Relaxed structures from a DFT study of Mn on Ag's site at the 1/2⟨110⟩ edge dislocation in Ag (Fm-3m)

They can include metastable forms and reference structures, such as a clean host or a free molecule. Learned potentials proposed many of the starting structures, and made any amorphous part.

The defect in the dipole's cell (Ag743Mn, net moment 4.1 μB), relaxed in PBEsol with the first 504 atoms held:
744
Lattice="44.7243 0 0 0.0742 28.0606 2.4825 0 0 9.93" pbc="T T T"
Ag 2.851 1.278 0.74
Ag 17.828 1.309 0.727
Ag 5.831 1.37 0.713
Ag 8.823 1.406 0.7
Ag 11.834 1.407 0.698
Ag 14.84 1.382 0.706
Ag 21.371 8.113 0.733
Ag 35.686 0.871 0.828
Ag 38.652 0.923 0.821
Ag 41.619 1.02 0.801
Ag 44.594 1.149 0.772
Ag 20.813 1.187 0.76
Ag 2.205 8.219 0.763
Ag 18.615 8.267 0.823
Ag 4.942 8.344 0.886
Ag 15.89 8.344 0.969
Ag 7.666 8.354 1.034
Ag 10.408 8.318 1.119
Ag 13.159 8.323 1.093
Ag 7.291 3.689 1.427
Ag 10.323 3.689 1.405
Ag 13.361 3.683 1.412
Ag 16.388 3.652 1.448
Ag 22.384 3.413 1.539
Ag 1.283 3.509 1.516
Ag 19.396 3.549 1.497
Ag 4.277 3.631 1.471
Ag 34.165 10.188 1.512
Ag 36.99 10.206 1.524
Ag 39.812 10.262 1.542
Ag 28.304 3.215 1.581
Ag 31.247 3.175 1.585
Ag 34.188 3.17 1.587
Ag 37.128 3.201 1.586
Ag 25.353 3.294 1.567
Ag 40.073 3.27 1.574
Ag 43.03 3.377 1.551
Ag 42.62 10.367 1.566
Ag 0.684 10.513 1.605
Ag 20.121 10.562 1.635
Ag 39.712 17.345 1.584
Ag 3.462 10.659 1.667
Ag 6.243 10.733 1.748
Ag 17.342 10.686 1.708
Ag 42.49 17.479 1.653
Ag 0.55 17.631 1.697
Ag 3.353 17.748 1.724
Ag 6.171 17.817 1.743
Ag 14.646 17.824 1.748
Ag 9.02 10.729 1.817
Ag 11.79 10.718 1.832
Ag 14.562 10.723 1.789
Ag 8.997 17.844 1.758
Ag 11.822 17.844 1.761
Ag 8.808 5.973 2.09
Ag 11.844 5.965 2.076
Ag 14.892 5.957 2.115
Ag 17.975 5.896 2.209
Ag 5.738 5.956 2.161
Ag 41.464 5.625 2.344
Ag 23.972 5.651 2.331
Ag 44.409 5.737 2.311
Ag 21.005 5.773 2.288
Ag 2.676 5.865 2.253
Ag 29.819 5.511 2.363
Ag 32.726 5.492 2.366
Ag 35.631 5.503 2.367
Ag 38.542 5.545 2.361
Ag 26.904 5.562 2.354
Ag 38.371 12.588 2.378
Ag 41.173 12.672 2.41
Ag 43.964 12.809 2.443
Ag 7.437 27.154 2.445
Ag 10.408 27.176 2.444
Ag 13.383 27.163 2.445
Ag 2.026 12.96 2.481
Ag 4.818 13.067 2.527
Ag 40.976 19.775 2.482
Ag 40.269 26.726 2.541
Ag 43.249 26.849 2.509
Ag 1.503 26.981 2.479
Ag 4.472 27.089 2.455
Ag 16.354 27.112 2.452
Ag 7.614 13.105 2.576
Ag 10.404 13.104 2.605
Ag 13.193 13.098 2.594
Ag 15.985 13.076 2.55
Ag 43.745 19.926 2.555
Ag 1.839 20.052 2.575
Ag 4.688 20.14 2.578
Ag 7.549 20.188 2.581
Ag 10.413 20.203 2.584
Ag 13.275 20.193 2.583
Ag 37.287 26.649 2.564
Ag 1.36 1.215 3.238
Ag 4.34 1.331 3.207
Ag 19.32 1.252 3.226
Ag 7.325 1.394 3.187
Ag 10.328 1.41 3.181
Ag 13.339 1.399 3.183
Ag 16.335 1.353 3.197
Ag 31.307 7.837 3.17
Ag 34.17 7.833 3.171
Ag 25.595 7.933 3.179
Ag 28.447 7.867 3.174
Ag 37.033 7.854 3.174
Ag 39.893 7.911 3.177
Ag 22.768 8.042 3.195
Ag 42.737 8.008 3.181
Ag 0.821 8.142 3.21
Ag 39.749 14.986 3.238
Ag 34.2 0.86 3.31
Ag 37.169 0.891 3.308
Ag 40.134 0.966 3.295
Ag 43.105 1.082 3.269
Ag 19.987 8.192 3.252
Ag 3.578 8.291 3.299
Ag 42.539 15.107 3.282
Ag 0.601 15.26 3.319
Ag 17.251 8.322 3.375
Ag 6.304 8.363 3.445
Ag 3.395 15.386 3.351
Ag 6.198 15.457 3.383
Ag 9.004 15.478 3.409
Ag 11.808 15.476 3.415
Ag 14.612 15.46 3.395
Ag 0.195 22.325 3.434
Ag 3.134 22.431 3.405
Ag 6.052 22.502 3.391
Ag 8.961 22.537 3.387
Ag 11.866 22.54 3.388
Ag 14.774 22.515 3.392
Ag 14.527 8.338 3.522
Ag 41.941 22.197 3.485
Ag 9.034 8.334 3.572
Ag 11.785 8.315 3.603
Ag 38.895 22.092 3.571
Ag 5.781 3.67 3.93
Ag 8.806 3.692 3.894
Ag 11.843 3.686 3.887
Ag 14.876 3.675 3.91
Ag 23.871 3.349 4.037
Ag 41.549 3.32 4.047
Ag 44.516 3.442 4.017
Ag 20.892 3.481 4.002
Ag 2.778 3.575 3.977
Ag 17.894 3.609 3.955
Ag 35.578 10.193 3.999
Ag 38.402 10.228 4.015
Ag 41.218 10.309 4.035
Ag 26.83 3.249 4.058
Ag 29.776 3.19 4.066
Ag 32.718 3.168 4.068
Ag 35.658 3.181 4.069
Ag 38.599 3.23 4.064
Ag 44.016 10.436 4.065
Ag 2.073 10.59 4.115
Ag 41.101 17.405 4.104
Ag 18.733 10.634 4.151
Ag 4.852 10.708 4.189
Ag 15.952 10.715 4.233
Ag 43.88 17.557 4.16
Ag 1.949 17.695 4.195
Ag 4.76 17.789 4.216
Ag 7.584 17.835 4.234
Ag 10.41 17.846 4.244
Ag 13.234 17.837 4.239
Ag 43.327 24.556 4.23
Ag 1.575 24.684 4.197
Ag 4.529 24.784 4.176
Ag 7.472 24.844 4.168
Ag 16.298 24.805 4.175
Ag 10.412 24.866 4.168
Ag 13.353 24.854 4.169
Ag 7.633 10.738 4.27
Ag 10.406 10.721 4.314
Ag 13.175 10.72 4.3
Ag 40.337 24.427 4.273
Ag 16.433 5.937 4.64
Ag 7.278 5.972 4.6
Ag 10.327 5.968 4.559
Ag 13.363 5.963 4.571
Ag 19.499 5.839 4.736
Ag 4.199 5.92 4.693
Ag 28.363 5.532 4.842
Ag 31.273 5.498 4.847
Ag 34.178 5.494 4.849
Ag 37.086 5.52 4.848
Ag 25.441 5.602 4.827
Ag 40.001 5.581 4.837
Ag 22.495 5.708 4.795
Ag 42.932 5.678 4.812
Ag 1.173 5.801 4.769
Ag 36.968 12.568 4.845
Ag 39.773 12.623 4.877
Ag 42.57 12.736 4.909
Ag 0.633 12.886 4.944
Ag 39.609 19.711 4.902
Ag 2.988 27.04 4.948
Ag 5.954 27.127 4.931
Ag 14.869 27.143 4.93
Ag 17.839 27.069 4.942
Ag 8.922 27.17 4.926
Ag 11.896 27.174 4.927
Ag 3.421 13.022 4.986
Ag 17.383 13.045 5.007
Ag 6.216 13.094 5.035
Ag 42.354 19.851 5.01
Ag 38.779 26.68 5.037
Ag 41.759 26.784 5.008
Ag 44.739 26.916 4.976
Ag 9.01 13.107 5.078
Ag 11.798 13.101 5.087
Ag 14.588 13.092 5.058
Ag 0.425 19.994 5.052
Ag 3.261 20.101 5.06
Ag 6.118 20.168 5.062
Ag 8.981 20.199 5.065
Ag 11.844 20.201 5.067
Ag 14.705 20.178 5.064
Ag 44.594 1.149 5.736
Ag 20.813 1.187 5.725
Ag 2.851 1.278 5.705
Ag 17.828 1.309 5.692
Ag 5.831 1.37 5.678
Ag 8.823 1.406 5.665
Ag 11.834 1.407 5.663
Ag 14.84 1.382 5.671
Ag 29.877 7.848 5.654
Ag 32.739 7.832 5.652
Ag 35.602 7.84 5.655
Ag 27.019 7.895 5.659
Ag 38.464 7.878 5.658
Ag 24.177 7.982 5.667
Ag 41.318 7.954 5.66
Ag 21.371 8.113 5.698
Ag 44.147 8.07 5.673
Ag 2.206 8.219 5.728
Ag 38.352 14.95 5.695
Ag 41.145 15.039 5.744
Ag 35.686 0.87 5.793
Ag 38.651 0.923 5.786
Ag 41.619 1.02 5.766
Ag 18.615 8.267 5.788
Ag 43.932 15.184 5.784
Ag 1.997 15.329 5.818
Ag 4.796 15.429 5.849
Ag 4.942 8.344 5.851
Ag 15.89 8.344 5.934
Ag 16.013 15.44 5.86
Ag 7.601 15.472 5.88
Ag 10.407 15.479 5.898
Ag 13.21 15.471 5.89
Ag 43.437 22.262 5.939
Ag 1.668 22.382 5.9
Ag 4.594 22.471 5.879
Ag 7.507 22.523 5.871
Ag 10.414 22.542 5.87
Ag 13.32 22.531 5.872
Ag 7.666 8.354 5.999
Ag 40.428 22.137 6.005
Ag 10.408 8.318 6.084
Ag 13.159 8.323 6.058
Ag 4.277 3.631 6.436
Ag 7.291 3.689 6.392
Ag 10.324 3.689 6.37
Ag 13.361 3.683 6.378
Ag 16.388 3.652 6.413
Ag 28.304 3.215 6.546
Ag 25.353 3.294 6.532
Ag 40.073 3.27 6.54
Ag 22.384 3.413 6.504
Ag 43.03 3.377 6.516
Ag 1.283 3.509 6.481
Ag 19.396 3.549 6.462
Ag 34.165 10.188 6.477
Ag 36.99 10.206 6.489
Ag 39.812 10.262 6.507
Ag 42.62 10.367 6.531
Ag 39.712 17.345 6.549
Ag 31.247 3.175 6.55
Ag 34.188 3.17 6.552
Ag 37.128 3.201 6.55
Ag 0.684 10.512 6.57
Ag 20.121 10.562 6.6
Ag 3.462 10.659 6.632
Ag 42.49 17.479 6.618
Ag 8.942 24.859 6.65
Ag 6.243 10.733 6.713
Ag 17.343 10.687 6.673
Ag 0.55 17.631 6.662
Ag 3.353 17.748 6.689
Ag 6.171 17.817 6.708
Ag 8.997 17.844 6.723
Ag 11.822 17.844 6.725
Ag 14.646 17.824 6.713
Ag 41.834 24.489 6.733
Ag 0.092 24.622 6.695
Ag 3.054 24.738 6.667
Ag 6.001 24.819 6.653
Ag 14.825 24.834 6.654
Ag 11.883 24.864 6.651
Ag 9.02 10.73 6.781
Ag 11.79 10.718 6.797
Ag 14.563 10.723 6.754
Ag 38.835 24.379 6.779
Ag 11.843 5.965 7.041
Ag 5.738 5.956 7.126
Ag 8.807 5.973 7.055
Ag 14.893 5.957 7.08
Ag 2.676 5.865 7.218
Ag 17.974 5.896 7.174
Ag 29.819 5.511 7.328
Ag 32.726 5.492 7.331
Ag 35.631 5.503 7.332
Ag 38.542 5.546 7.326
Ag 26.904 5.562 7.319
Ag 41.464 5.625 7.309
Ag 23.972 5.651 7.296
Ag 44.409 5.737 7.276
Ag 21.005 5.773 7.252
Ag 38.371 12.589 7.343
Ag 41.173 12.673 7.375
Ag 43.964 12.809 7.408
Ag 2.026 12.96 7.446
Ag 40.976 19.775 7.447
Ag 1.503 26.981 7.444
Ag 4.472 27.089 7.42
Ag 16.354 27.112 7.416
Ag 7.437 27.154 7.41
Ag 10.408 27.176 7.409
Ag 13.383 27.163 7.411
Ag 4.818 13.067 7.492
Ag 7.614 13.105 7.541
Ag 15.985 13.076 7.515
Ag 43.745 19.926 7.52
Ag 1.839 20.052 7.54
Ag 4.688 20.14 7.543
Ag 7.549 20.188 7.546
Ag 10.413 20.203 7.549
Ag 13.275 20.193 7.548
Ag 37.287 26.649 7.529
Ag 40.269 26.726 7.506
Ag 43.249 26.849 7.474
Ag 10.404 13.104 7.57
Ag 13.192 13.098 7.559
Ag 10.327 1.41 8.146
Ag 13.339 1.398 8.148
Ag 31.307 7.837 8.135
Ag 34.17 7.833 8.136
Ag 25.595 7.933 8.144
Ag 28.447 7.867 8.139
Ag 37.033 7.854 8.139
Ag 39.893 7.911 8.141
Ag 42.737 8.008 8.146
Ag 43.105 1.082 8.234
Ag 1.36 1.215 8.203
Ag 4.34 1.331 8.172
Ag 19.32 1.252 8.191
Ag 7.325 1.394 8.152
Ag 16.335 1.353 8.162
Ag 22.768 8.043 8.16
Ag 0.821 8.142 8.175
Ag 19.987 8.192 8.217
Ag 39.749 14.986 8.203
Ag 42.539 15.107 8.247
Ag 34.2 0.86 8.275
Ag 37.169 0.891 8.273
Ag 40.134 0.966 8.26
Ag 3.578 8.291 8.264
Ag 17.251 8.322 8.34
Ag 0.601 15.26 8.284
Ag 3.395 15.386 8.316
Ag 6.198 15.457 8.348
Ag 6.304 8.363 8.41
Ag 9.004 15.478 8.374
Ag 11.808 15.476 8.38
Ag 14.612 15.46 8.36
Ag 41.941 22.198 8.45
Ag 0.196 22.325 8.399
Ag 3.134 22.43 8.37
Ag 6.052 22.502 8.356
Ag 8.961 22.537 8.352
Ag 11.866 22.54 8.353
Ag 14.774 22.515 8.357
Ag 9.034 8.333 8.537
Ag 14.527 8.338 8.487
Ag 38.895 22.092 8.536
Ag 11.785 8.315 8.568
Ag 2.778 3.575 8.942
Ag 17.894 3.609 8.92
Ag 5.782 3.67 8.895
Ag 8.805 3.692 8.86
Ag 11.843 3.686 8.852
Ag 14.877 3.675 8.874
Ag 26.83 3.249 9.023
Ag 29.776 3.19 9.031
Ag 32.718 3.168 9.033
Ag 35.658 3.181 9.034
Ag 38.599 3.23 9.029
Ag 23.871 3.349 9.002
Ag 41.55 3.319 9.012
Ag 44.516 3.442 8.982
Ag 20.893 3.481 8.967
Ag 35.578 10.193 8.964
Ag 38.402 10.228 8.98
Ag 41.218 10.309 9
Ag 44.016 10.436 9.03
Ag 2.073 10.59 9.08
Ag 18.732 10.634 9.116
Ag 41.101 17.405 9.068
Ag 43.88 17.557 9.124
Ag 4.529 24.783 9.141
Ag 7.472 24.844 9.133
Ag 16.298 24.805 9.14
Ag 10.413 24.866 9.133
Ag 13.353 24.854 9.134
Ag 4.852 10.708 9.154
Ag 7.633 10.737 9.235
Ag 15.952 10.715 9.198
Ag 1.949 17.695 9.159
Ag 4.761 17.789 9.18
Ag 7.584 17.835 9.198
Ag 10.41 17.847 9.208
Ag 13.234 17.837 9.203
Ag 40.337 24.427 9.238
Ag 43.327 24.556 9.195
Ag 1.575 24.684 9.162
Ag 10.405 10.721 9.279
Ag 13.175 10.721 9.265
Ag 10.328 5.968 9.524
Ag 13.363 5.963 9.535
Ag 16.434 5.937 9.606
Ag 7.278 5.973 9.566
Ag 1.173 5.801 9.734
Ag 19.5 5.839 9.701
Ag 4.199 5.92 9.658
Ag 28.363 5.532 9.807
Ag 31.273 5.498 9.812
Ag 34.178 5.494 9.814
Ag 37.086 5.52 9.813
Ag 25.441 5.602 9.792
Ag 40.001 5.581 9.802
Ag 22.495 5.708 9.76
Ag 42.932 5.678 9.777
Ag 36.968 12.568 9.81
Ag 39.773 12.623 9.842
Ag 42.57 12.736 9.874
Ag 0.633 12.886 9.909
Ag 39.609 19.711 9.866
Ag 44.739 26.916 9.94
Ag 2.988 27.04 9.912
Ag 5.954 27.127 9.895
Ag 14.869 27.143 9.894
Ag 17.839 27.069 9.906
Ag 8.921 27.17 9.89
Ag 11.896 27.174 9.892
Ag 3.421 13.022 9.951
Ag 17.383 13.045 9.972
Ag 6.216 13.094 10
Ag 9.01 13.106 10.043
Ag 14.588 13.092 10.023
Ag 42.354 19.851 9.974
Ag 0.425 19.994 10.016
Ag 3.261 20.101 10.024
Ag 6.118 20.168 10.026
Ag 8.981 20.199 10.029
Ag 11.844 20.201 10.031
Ag 14.705 20.178 10.028
Ag 38.779 26.68 10.001
Ag 41.759 26.784 9.972
Ag 11.798 13.101 10.052
Ag 29.877 7.848 10.619
Ag 32.739 7.832 10.617
Ag 35.602 7.84 10.62
Ag 27.019 7.895 10.624
Ag 38.464 7.878 10.623
Ag 24.177 7.982 10.632
Ag 41.318 7.954 10.625
Ag 44.147 8.07 10.638
Ag 38.352 14.95 10.66
Ag 41.145 15.039 10.708
Ag 43.932 15.184 10.748
Ag 1.997 15.329 10.782
Ag 4.796 15.429 10.813
Ag 16.014 15.439 10.824
Ag 7.601 15.472 10.844
Ag 4.595 22.471 10.843
Ag 7.507 22.523 10.835
Ag 10.414 22.542 10.834
Ag 13.32 22.531 10.836
Ag 10.406 15.479 10.862
Ag 13.21 15.471 10.854
Ag 43.437 22.262 10.903
Ag 1.668 22.382 10.864
Ag 40.428 22.137 10.969
Ag 3.054 24.739 11.631
Ag 6.002 24.819 11.617
Ag 14.825 24.834 11.618
Ag 8.943 24.859 11.614
Ag 11.883 24.864 11.615
Ag 38.835 24.379 11.743
Ag 41.834 24.489 11.697
Ag 0.092 24.622 11.659
Ag 26.768 0.942 0.817
Ag 29.737 0.879 0.826
Ag 32.711 0.857 0.826
Ag 23.796 1.051 0.793
Ag 28.517 10.223 1.528
Ag 31.339 10.194 1.513
Ag 25.703 10.29 1.552
Ag 22.904 10.408 1.585
Ag 25.841 17.395 1.588
Ag 23.06 17.52 1.654
Ag 20.273 17.666 1.699
Ag 17.466 17.769 1.726
Ag 32.768 19.72 2.147
Ag 29.998 19.709 2.203
Ag 35.519 19.691 2.205
Ag 32.761 12.557 2.337
Ag 35.565 12.558 2.349
Mn 27.307 19.684 2.349
Ag 38.247 19.675 2.345
Ag 27.155 12.614 2.385
Ag 29.957 12.572 2.352
Ag 24.357 12.71 2.421
Ag 21.567 12.853 2.458
Ag 18.779 12.996 2.5
Ag 24.609 19.813 2.484
Ag 25.293 26.749 2.535
Ag 22.306 26.884 2.501
Ag 19.326 27.015 2.47
Ag 21.812 19.961 2.553
Ag 18.987 20.08 2.574
Ag 16.135 20.155 2.579
Ag 31.272 26.626 2.571
Ag 34.287 26.624 2.572
Ag 28.276 26.662 2.561
Ag 31.373 14.936 3.152
Ag 34.161 14.929 3.152
Ag 36.953 14.932 3.187
Ag 25.789 15.02 3.241
Ag 28.582 14.954 3.19
Ag 28.252 0.906 3.305
Ag 31.224 0.864 3.309
Ag 25.283 0.992 3.289
Ag 22.305 1.118 3.26
Ag 22.999 15.146 3.287
Ag 20.211 15.298 3.325
Ag 17.415 15.407 3.36
Ag 20.632 22.357 3.428
Ag 17.694 22.454 3.403
Ag 23.608 22.227 3.478
Ag 26.664 22.078 3.556
Ag 29.728 22.074 3.648
Ag 32.775 22.069 3.678
Ag 35.818 22.06 3.654
Ag 30.001 17.314 3.948
Ag 32.771 17.317 3.919
Ag 35.543 17.3 3.949
Ag 27.108 10.25 4.022
Ag 29.927 10.205 4.002
Ag 32.752 10.188 3.993
Ag 24.301 10.342 4.05
Ag 27.224 17.346 4.014
Ag 38.321 17.309 4.024
Ag 21.511 10.482 4.09
Ag 24.442 17.437 4.105
Ag 21.665 17.595 4.161
Ag 18.869 17.723 4.196
Ag 16.057 17.802 4.22
Ag 22.228 24.588 4.222
Ag 19.253 24.715 4.191
Ag 31.255 24.347 4.344
Ag 34.298 24.343 4.346
Ag 25.223 24.447 4.264
Ag 28.223 24.362 4.315
Ag 37.328 24.351 4.318
Ag 31.392 19.719 4.638
Ag 34.146 19.71 4.645
Ag 28.651 19.697 4.725
Ag 28.556 12.587 4.849
Ag 31.359 12.561 4.824
Ag 34.163 12.555 4.823
Ag 36.884 19.673 4.751
Ag 25.755 12.654 4.885
Ag 22.961 12.775 4.921
Ag 25.947 19.731 4.895
Ag 20.175 12.93 4.96
Ag 23.201 19.886 5.007
Ag 26.782 26.699 5.032
Ag 23.8 26.814 4.999
Ag 20.816 26.951 4.967
Ag 20.404 20.026 5.05
Ag 17.564 20.123 5.059
Ag 29.771 26.639 5.051
Ag 32.781 26.624 5.055
Ag 35.79 26.631 5.052
Ag 29.978 14.94 5.649
Ag 32.767 14.932 5.629
Ag 35.557 14.927 5.648
Ag 27.185 14.974 5.698
Ag 24.392 15.072 5.748
Ag 26.768 0.943 5.783
Ag 29.737 0.88 5.791
Ag 32.712 0.858 5.792
Ag 23.795 1.053 5.758
Ag 21.607 15.226 5.789
Ag 18.814 15.36 5.825
Ag 22.113 22.296 5.932
Ag 19.159 22.41 5.896
Ag 16.232 22.489 5.878
Ag 25.127 22.161 5.996
Ag 28.202 22.082 6.101
Ag 37.353 22.066 6.101
Ag 31.257 22.07 6.156
Ag 34.293 22.064 6.155
Ag 31.386 17.316 6.409
Ag 34.156 17.31 6.409
Ag 28.517 10.222 6.493
Ag 31.34 10.193 6.478
Ag 25.702 10.289 6.517
Ag 28.611 17.316 6.461
Ag 36.931 17.296 6.466
Ag 25.833 17.373 6.548
Ag 22.903 10.407 6.55
Ag 23.057 17.517 6.62
Ag 20.27 17.665 6.663
Ag 17.465 17.769 6.692
Ag 23.723 24.518 6.723
Ag 20.737 24.656 6.687
Ag 17.774 24.765 6.664
Ag 32.778 24.346 6.832
Ag 35.815 24.342 6.818
Ag 26.72 24.399 6.776
Ag 29.74 24.351 6.818
Ag 32.77 19.719 7.111
Ag 30.025 19.702 7.163
Ag 35.519 19.691 7.17
Ag 29.958 12.568 7.317
Ag 32.761 12.557 7.302
Ag 35.565 12.558 7.314
Ag 27.303 19.696 7.31
Ag 38.246 19.675 7.31
Ag 27.154 12.609 7.35
Ag 24.356 12.706 7.386
Ag 21.568 12.855 7.423
Ag 19.327 27.015 7.435
Ag 18.78 12.996 7.465
Ag 24.577 19.806 7.453
Ag 21.809 19.962 7.52
Ag 18.987 20.08 7.539
Ag 16.136 20.155 7.544
Ag 31.275 26.629 7.536
Ag 34.288 26.624 7.537
Ag 28.274 26.665 7.526
Ag 25.29 26.754 7.5
Ag 22.308 26.883 7.465
Ag 31.373 14.934 8.118
Ag 34.161 14.929 8.116
Ag 22.305 1.118 8.225
Ag 28.582 14.949 8.154
Ag 36.954 14.933 8.153
Ag 25.788 15.014 8.207
Ag 28.253 0.905 8.27
Ag 31.223 0.863 8.274
Ag 25.284 0.992 8.254
Ag 23 15.148 8.253
Ag 20.212 15.299 8.29
Ag 17.415 15.407 8.325
Ag 23.61 22.231 8.443
Ag 20.631 22.358 8.394
Ag 17.692 22.454 8.367
Ag 26.65 22.112 8.529
Ag 29.729 22.066 8.623
Ag 32.776 22.067 8.643
Ag 35.816 22.06 8.618
Ag 30 17.31 8.911
Ag 32.771 17.315 8.884
Ag 35.541 17.3 8.914
Ag 27.108 10.249 8.988
Ag 29.927 10.204 8.967
Ag 32.752 10.188 8.957
Ag 24.301 10.342 9.015
Ag 27.222 17.329 8.987
Ag 38.321 17.309 8.99
Ag 21.51 10.483 9.055
Ag 24.447 17.441 9.071
Ag 21.667 17.596 9.126
Ag 18.871 17.724 9.161
Ag 16.057 17.802 9.185
Ag 25.218 24.456 9.233
Ag 22.227 24.59 9.186
Ag 19.253 24.715 9.156
Ag 31.257 24.346 9.31
Ag 34.297 24.343 9.312
Ag 28.227 24.363 9.28
Ag 37.328 24.351 9.283
Ag 31.393 19.714 9.61
Ag 34.145 19.71 9.609
Ag 28.657 19.679 9.724
Ag 36.883 19.673 9.717
Ag 28.555 12.588 9.815
Ag 31.36 12.559 9.789
Ag 34.162 12.556 9.788
Ag 25.755 12.655 9.851
Ag 22.961 12.777 9.887
Ag 20.175 12.931 9.925
Ag 25.956 19.741 9.894
Ag 20.816 26.952 9.931
Ag 23.204 19.888 9.98
Ag 20.405 20.027 10.015
Ag 17.565 20.123 10.025
Ag 29.771 26.639 10.015
Ag 32.781 26.624 10.02
Ag 35.79 26.631 10.017
Ag 26.783 26.699 9.999
Ag 23.799 26.817 9.966
Ag 29.978 14.941 10.615
Ag 32.766 14.933 10.595
Ag 35.556 14.928 10.613
Ag 27.185 14.979 10.665
Ag 24.394 15.077 10.714
Ag 21.607 15.226 10.755
Ag 18.816 15.361 10.79
Ag 16.231 22.489 10.843
Ag 22.114 22.298 10.897
Ag 19.157 22.411 10.861
Ag 25.127 22.17 10.968
Ag 28.179 22.05 11.071
Ag 31.26 22.068 11.118
Ag 34.292 22.063 11.121
Ag 37.352 22.066 11.066
Ag 28.606 17.331 11.434
Ag 31.381 17.32 11.372
Ag 34.153 17.311 11.375
Ag 36.929 17.296 11.43
Ag 17.773 24.765 11.629
Ag 26.727 24.393 11.742
Ag 23.72 24.521 11.69
Ag 20.736 24.657 11.652
Ag 29.734 24.345 11.776
Ag 32.776 24.345 11.797
Ag 35.815 24.342 11.783
